Computed values

## LaSc2Cu (P4mm), on the lattice of LaY2Cu
r²SCAN results
remark: without LO-TO splitting
ω_max(Γ): 161 cm-1